- lead(II) oxide, two-dimensional (2D) nanosheet, -1.2% uniaxial strain in its plane, at right angles to a shortest lattice vector: DFT (PBE) theoretical direct gap E_g,dir 2.857 eV
- PtNi3Si8 (space group Cmmm, No. 65): DFT (PBEsol) density of states N(E) averaged over approximately E_F ± 0.4 eV 0.297 states/eV per atom
- niobium(V) oxide (space group Pmmn, No. 59): PBE+D2 (remark: doubtful: it includes the strain energy of another functional's geometry) E_f -2.66 eV per atom [measured: Nb2O5 (phase not stated): formation enthalpy = -1940 kJ/mol (298 K)]
- antiperovskite Mn3ZnC (space group Pm-3m, No. 221), spins ferromagnetic: AM05 total magnetic moment per atom 1.33 μB per atom [measured: Mn3ZnC (cubic perovskite, Pm-3m): saturation moment per atom = 0.942 μB (ferromagnetic cubic phase, extrapolated from 231 K)]
- β-Ge3N4 (space group P63/m): PBE+D3(BJ) average volume per atom 12.8 Å^3/atom
- CuPt-ordered GaP0.5As0.5: PBE+D3 average volume per atom 22.0 Å^3/atom
- moganite (silica), -1% uniaxial strain along [001]: mBJ theoretical band gap 8.53 eV [measured: unstrained SiO2 (hexagonal, P3121): band gap = 8.9 eV (direct)]
- Ta3Ag3Sn2 (space group P4mm, No. 99): DFT (LDA) E_f 0.07 eV per atom
- TaRe3S4Te4 (space group R3m): DFT (r2SCAN) average volume per atom 22.3 Å^3/atom
- HfTi2TaO8 (space group Cmmm): DFT (PBEsol) highest spin magnetic moment among all atomic sites 0.371 μ_B
- Ba2H3NSe6 (space group P-62m, No. 189): MACE-MPA-0 (machine-learned potential) E_f -0.46 eV per atom
- MgCd2MnS4 (space group Pm): DFT (PBEsol) E_f -0.77 eV per atom